Simulation summary

An O atom (neighbours Zn at 1.98 Å (which has 4 O), Zn at 2.11 Å (3 O), In at 2.13 Å (6 O), In at 2.16 Å (5 O); 2.82 Å from the defect) at an O vacancy (charge 0; the missing O was bonded to 2 In and 1 Zn; nearest metals Zn at 1.7 Å, In at 1.8 Å, In at 2.3 Å, Ga at 3.2 Å and Ga at 3.2 Å) in amorphous InGaZnO4 quenched at 270 K/ps was studied in HSE06 on r2SCAN geometries (remark: such values missed their lab check; a learned potential made the glass), where its quadrupole coupling C_Q of ¹⁷O equals 3.28 MHz and its field-gradient asymmetry η equals 0.77.